Calculated properties

Within PBEsol on HSE06 geometries, Mo substituting for Ti (Mo(Ti)) in rutile titanium dioxide (space group P42/mnm, tetragonal) (charge 0, spin 1, about C2h symmetry, nucleus: Ti with 6 O at 1.93 to 2.00 Å, 3.59 Å from the atom with the most spin, mean of 2 alike) (remark: not checked against measurements) is found to have an e²qQ/h of ⁴⁷Ti of -15.5 MHz.
A pair made of Ti substituting for Al and Si substituting for Al (Ti(Al)–Si(Al)) in wurtzite aluminum nitride (charge -1, spin 3/2, about C1 symmetry, nucleus: Ti with 4 N at 2.07 to 2.24 Å, part of the defect and with the most spin) was studied in DFT-HSE06 (remark: not checked against measurements), where its e²qQ/h of ⁴⁷Ti equals 24.7 MHz and its η_Q equals 0.70.
Sn on Hf's site next to Ti on Hf's site in monoclinic HfO2 (space group P21/c) (charge -1, spin 1/2, about C1 symmetry, nucleus: Ti with 7 O at 2.02 to 2.28 Å, part of the defect and with the most spin) was studied in DD-PBE0 on HSE06 geometries (remark: not checked against measurements), where its e²qQ/h of ⁴⁷Ti equals -65.6 MHz.
Within PBEsol on HSE06 geometries, Tc on Ti's site in tetragonal SrTiO3 (space group I4/mcm) (charge +2, spin 1/2, about C1 symmetry, nucleus: Ti with 6 O at 1.89 to 2.01 Å, 3.94 Å from the atom with the most spin) (remark: not checked against measurements; some of the distortion may be the host's own) is found to have an e²qQ/h of ⁴⁷Ti of 11.7 MHz.
Within r2SCAN on HSE06 geometries, a pair made of Ti substituting for Ga and Al substituting for Ga (Ti(Ga)–Al(Ga)) in beta-gallium(III) oxide (charge 0, spin 1/2, on the Ga site with 6 O at a mean 2.00 Å and the Ga site with 6 O at a mean 2.00 Å, about C1 symmetry, nucleus: Ti with 6 O at 1.96 to 2.15 Å, part of the defect and with the most spin) (remark: not checked against measurements) is found to have an e²qQ/h of ⁴⁷Ti of 30.7 MHz.